Simulation summary

formula; space group; functional; result
SiIBr; Pnma; r²SCAN+D4; "minimum optical vibrational frequency 12 cm⁻¹; frequency of the highest optical mode at the Γ point (LO–TO splitting included) 520 cm⁻¹; total bandwidth of hyperbolic dispersion 46 cm⁻¹; lowest polar phonon frequency 70 cm⁻¹"
B₂SO₆; C2; r²SCAN+rVV10; "minimum optical vibrational frequency 135 cm⁻¹; frequency of the highest optical mode at the Γ point (LO–TO splitting included) 1485 cm⁻¹; total bandwidth of hyperbolic dispersion 919 cm⁻¹; lowest polar phonon frequency 135 cm⁻¹"
CsNbB2O6; Pmn21; r²SCAN+rVV10; "minimum optical vibrational frequency 17 cm⁻¹; frequency of the highest optical mode at the Γ point (LO–TO splitting included) 1527 cm⁻¹; total bandwidth of hyperbolic dispersion 723 cm⁻¹; lowest polar phonon frequency 43 cm⁻¹"
mercury(II) molybdate; C2/c; r²SCAN+D4; "minimum optical vibrational frequency 66 cm⁻¹; frequency of the highest optical mode at the Γ point (LO–TO splitting included) 961 cm⁻¹; total bandwidth of hyperbolic dispersion 441 cm⁻¹"
LiIn2Se3I; Cm; r²SCAN+rVV10; "minimum optical vibrational frequency 28 cm⁻¹; frequency of the highest optical mode at the Γ point (LO–TO splitting included) 362 cm⁻¹"
Tl₄CaBr₆; C2/m; r²SCAN+rVV10; "minimum optical vibrational frequency 14 cm⁻¹; maximum vibrational wavenumber 214 cm⁻¹"
LiAl(CN₂)₂; Pbcn; r²SCAN+D4; "minimum optical vibrational frequency 73 cm⁻¹; frequency of the highest optical mode at the Γ point (LO–TO splitting included) 2327 cm⁻¹; total bandwidth of hyperbolic dispersion 570 cm⁻¹; lowest polar phonon frequency 253 cm⁻¹"
phenakite-type lithium tetrafluoroberyllate; -; r²SCAN+rVV10; "minimum optical vibrational frequency 65 cm⁻¹; frequency of the highest optical mode at the Γ point (LO–TO splitting included) 926 cm⁻¹; total bandwidth of hyperbolic dispersion 145 cm⁻¹; lowest polar phonon frequency 113 cm⁻¹"
orthorhombic lead(II) bromide; -; r²SCAN+rVV10; "minimum optical vibrational frequency 21 cm⁻¹; frequency of the highest optical mode at the Γ point (LO–TO splitting included) 151 cm⁻¹; total bandwidth of hyperbolic dispersion 76 cm⁻¹; lowest polar phonon frequency 21 cm⁻¹"
K₄In₁₄Bi₉; R3m; r²SCAN+rVV10; "minimum optical vibrational frequency 19 cm⁻¹; maximum zone-center phonon frequency without the nonanalytic correction 171 cm⁻¹; vibrational frequency of potassium moving in phase with its own copies 52 cm⁻¹"
KBe₂Br₃Cl₂; C2; r²SCAN+rVV10; "minimum optical vibrational frequency 46 cm⁻¹; frequency of the highest optical mode at the Γ point (LO–TO splitting included) 645 cm⁻¹; total bandwidth of hyperbolic dispersion 222 cm⁻¹"
VCO₄; Cmm2; r²SCAN+D4; "minimum optical vibrational frequency 117 cm⁻¹; frequency of the highest optical mode at the Γ point (LO–TO splitting included) 1792 cm⁻¹; total bandwidth of hyperbolic dispersion 831 cm⁻¹; lowest polar phonon frequency 117 cm⁻¹"